[RPBE on r2SCAN+rVV10 geometries] a shorted capacitor of polar (Pca21) Hf0.5Zr0.5O2 (001) between W(110) electrodes, 8 cation planes thick, ordered alloy, bcc W strained to fit the film, abrupt single-domain model, polarization counted from cubic fluorite, with 1/6 O added for each outermost cation at its top interface, polarized toward the top interface (remark: not checked against measurements): E_z in the film (+z along the out-of-plane polarization) = 2.4 MV/cm